DFT results

Q: What does HSE06 give for lanthanum substitution for titanium at the TiSi(010)/Si(110) interface (1.59 x 10^14 cm^-2) (remark: the contact is strongly strained; a lone dopant may differ; an idealized interface; the same calculation in r2SCAN failed its lab check)?
A: The energy relative to the main interface site (in place of Si, in the first atomic layer of Si) is -0.02 eV, the energy relative to the main interface site (in place of Ti, in the second atomic layer of TiSi) is 0.00 eV and the energy relative to the main interface site (in place of Ti, in the interior of TiSi) is 2.97 eV.

Task: estimate the r2SCAN result for a film of EuSi2 on O-terminated diamond (111).
Answer: interface energy -5.82 J/m²

Task: estimate the HSE06 with r2SCAN's spin-orbit shift result for 1L-Mo0.25W0.75Se2/1L-SnSe2.
Answer: calculated lower sheet's gap 1.452 eV and calculated upper sheet's gap 1.741 eV

Q: What does r2SCAN+rVV10 give for Y2BiO2 (001)/Cu2ZnSnSe4 (100) (remark: this method failed a lab check: work of separation)?
A: The work of separation is 2.32 J/m².

Q: What does r2SCAN+rVV10 give for AgCu2PS4 (010)/La2SiO5 (10-1)?
A: The work of separation is 0.46 J/m², the shortest distance across is 1.99 Å and the interface dipole is 0.46 eV.

Q: What does r2SCAN with HSE06 band edges give for Y5Si3 on N-terminated diamond(110) (remark: this method failed its lab check)?
A: The electron barrier is 2.74 eV and the hole barrier is 2.56 eV.

Q: What does r2SCAN+rVV10 give for VC (001) covered by Pb (001)?
A: The work of separation is 0.92 J/m², the work of adhesion (at most twice the metal's surface energy) is 0.92 J/m², the contact angle is 12 degrees and the spacing is 2.67 Å.

Q: What does r2SCAN+rVV10 with HSE06 band edges give for ZrO2-terminated BaZrO3 (001) covered by Re (0001)?
A: The electron barrier is 1.54 eV.